## Ba₃EuBr₄F₄ [P4mm, no. 99]
r²SCAN+rVV10 results
mean Bader charge on barium atoms: 1.63 e
mean Bader charge on europium atoms: 1.64 e
mean Bader charge on bromine atoms: -0.78 e
mean Bader charge on fluorine atoms: -0.85 e

## LaPd₆Te₂ [I4mm, no. 107]
DFT (r2SCAN) results
mean Bader charge on lanthanum atoms: 1.47 e
mean Bader charge on palladium atoms: -0.30 e
mean Bader charge on tellurium atoms: 0.18 e

## La₃Co₇Ni₂ [R3̄m, no. 166]
DFT (r2SCAN) results
mean Bader charge on lanthanum atoms: 1.16 e
mean Bader charge on cobalt atoms: -0.38 e
mean Bader charge on nickel atoms: -0.40 e

## MgRh₂B₂ [Fddd, no. 70]
DFT (r2SCAN) results
mean Bader charge on magnesium atoms: 1.65 e
mean Bader charge on rhodium atoms: -0.85 e
mean Bader charge on boron atoms: 0.03 e

## TaV₂P [Cmcm, no. 63]
DFT (r2SCAN) results
mean Bader charge on tantalum atoms: 0.62 e
mean Bader charge on vanadium atoms: 0.63 e
mean Bader charge on phosphorus atoms: -1.88 e

## HfMn₃ [P3m1, no. 156]
DFT (r2SCAN) results
mean Bader charge on hafnium atoms: 1.20 e
mean Bader charge on manganese atoms: -0.40 e

## C₁₀H₉BrClNO₂ [P2₁, no. 4]
r²SCAN+rVV10 results
mean Bader charge on carbon atoms: 0.29 e
mean Bader charge on hydrogen atoms: 0.13 e
mean Bader charge on oxygen atoms: -1.20 e
mean Bader charge on nitrogen atoms: -1.31 e
mean Bader charge on bromine atoms: -0.08 e
mean Bader charge on chlorine atoms: -0.30 e

## Ni3GeSe2S2 [C2]
DFT (r2SCAN) results
mean Bader charge on nickel atoms: 0.54 e
mean Bader charge on germanium atoms: 1.07 e
mean Bader charge on selenium atoms: -0.55 e
mean Bader charge on sulfur atoms: -0.80 e